According to r2SCAN, a La dopant on a Ta site in tetragonal TaMoN in P4/nmm, No. 129 (substitution level 1/8) has an a-axis length of 3.135 Å, a unit-cell edge length c of 7.851 Å, a mean distance between the dopant and its 5 nearest neighbours of 2.394 Å and a per-atom volume change ΔV/V_0 of 4.260 %. According to r2SCAN, a neutral Si-on-Sn antisite (site 2 of 2) in trigonal SnSi₅ in P3m1, No. 156 (cell size N_atoms = 36) has a mean radial displacement of the defect's first coordination shell (positive outward) of -0.182 Å and a maximum atomic displacement in the host lattice of 0.183 Å.